DFT results

We ran PET-OMat-S (machine-learned potential) on NiCuSrP₂ (I4̄m2) and found that its heat of formation is -0.7 eV atom⁻¹. We ran PET-OMAD-S (machine-learned potential) on Rh₂LaSiAs (I4mm) and found that its heat of formation is -1.1 eV atom⁻¹. We ran optPBE-vdW on Co₄Pt₃Ni (C222) and found that its heat of formation is 0.0 eV atom⁻¹. We ran r²SCAN+rVV10 on H₂Sn₂SOI₂ (Cm) and found that its heat of formation is -0.7 eV atom⁻¹. We ran SevenNet-0 (machine-learned potential) on Al₂PtRh (Fm3̄m) and found that its heat of formation is -1.0 eV atom⁻¹. When Cd₃BeS₂Te₂ (R3m) is calculated with SCAN (remark: doubtful: it includes the strain energy of another functional's geometry), the heat of formation is -0.6 eV atom⁻¹. When Zn3STe2 (P63mc) is calculated with PET-OMAD-S (machine-learned potential), the heat of formation is -0.5 eV atom⁻¹. When Si2TeS3 (C2) is calculated with DFT-r2SCAN, the heat of formation is -0.6 eV atom⁻¹.